[r²SCAN] Ba5Pd2Ag (I4/mcm): bulk modulus = 21 GPa
[r²SCAN] orthorhombic In5 Pd6 Y1 (Cmmm): field gradient Vzz (Y) = 1.51 ×10²¹ V/m², field gradient's asymmetry (Y) = 0.80
[r²SCAN] orthorhombic Ca2 Mg3 Sn4 (Cmce): mean Bader basin volume (Ca) = 16.2 Å³, mean Bader basin volume (Mg) = 7.9 Å³, mean Bader basin volume (Sn) = 45.1 Å³
[r2SCAN+rVV10] stannite Cu₂HgGeTe₄: mean Bader basin volume (Cu) = 16.9 Å³, mean Bader basin volume (Hg) = 28.7 Å³, mean Bader basin volume (Ge) = 21.3 Å³, mean Bader basin volume (Te) = 35.4 Å³
[r2SCAN+rVV10] TlCuNpTe3 (Cmcm): hole mass (along a) = 0.96 m_e, hole mass (along b) = 1.0 m_e, hole mass (along c) = 3.1 m_e
[r2SCAN + SOC] orthorhombic As1 Bi1 Cs2 Li4 (Pmm2): r2SCAN gap with the coupling = 0.65 eV
[r2SCAN+rVV10] NpBr6Cl (C2/m): band centre from the valence band top (filled shells, Cl 3p) = -2.92 eV
[r²SCAN] orthorhombic Cu1 Nb5 Ru6 (Immm): plasma frequency = 2.66 eV, rms Fermi velocity = 2.46 ×10⁵ m/s, resistivity times mean free path = 20.4 ×10⁻¹⁶ Ω m², lowest plasma frequency = 2.41 eV, highest plasma frequency = 3.00 eV, resistivity times mean free path along best axis = 15.7 ×10⁻¹⁶ Ω m²